Simulation summary

formula & case & theory & remark & result \\
\hline
vacuum-separated HfO2 (110) slab containing 8 cation planes and constructed from the tetragonal structure (space group P42/nmc) & indexed on a 3.6 × 3.6 × 5.2 Å cell, in-plane lattice relaxed, with areas as cut, bare & r²SCAN+rVV10 & not checked against measurements & surface energy (mean of both faces) 2.07 J/m2; energy relative to the bulk monoclinic (P21/c) phase 548.1 meV per cation; energy of the crystal that it was cut from relative to the bulk monoclinic (P21/c) phase 127.8 meV per cation; magnitude of the difference between its faces' vacuum levels 0.02 eV \\
a free-standing (001) film of 6 cation layers cut from monoclinic (P21/c) Hf0.5Zr0.5O2 & Hf and Zr in alternate planes, with 1 H2O taken up on each face per 27 Å² cell & LDA on r²SCAN+rVV10 geometries & the same calculation in r2SCAN+rVV10 missed its lab check & surface energy (mean of both faces, relative to the crystal and free H2O at 0 K) 0.37 J/m2; energy change from the bare film (per H2O taken up, negative if favorable) -2.548 eV \\
freestanding (001)-oriented monoclinic ZrO2 (P21/c) thin film with a thickness of 6 cation layers & with 2 × (O replaced by NH) on each face per 27 Å² cell & HSE06 on r²SCAN+rVV10 geometries & not checked against measurements & surface energy (mean of both faces, relative to the crystal and free NH3 and H2O at 0 K) 2.65 J/m2; energy relative to the bulk monoclinic (P21/c) phase and free NH3 and H2O at 0 K 740.3 meV per cation; energy change from the bare film (per O replaced by NH, taking up NH3 and giving off H2O, negative if favorable) 0.984 eV \\
a free-standing (-201) film of 6 cation layers cut from β (C2/m) Ga2O3 & indexed on a 12.2 × 3.0 × 5.8 Å cell, 2×1 cell, with 2 NH3 taken up on each face per 45 Å² cell & LDA on r²SCAN+rVV10 geometries & not checked against measurements & surface energy (mean of both faces, relative to the crystal and free NH3 at 0 K) 0.06 J/m2; energy relative to the bulk β (C2/m) phase and free NH3 at 0 K 13.1 meV per cation; energy change from the bare film (per NH3 taken up, negative if favorable) -1.426 eV \\